Rb2SrZn2S4 (C2/m) by LDA -> formation energy -1.42 eV/atom
titanium zirconium carbide TiZr2C2 (#71) by PBEsol -> formation energy -0.74 eV/atom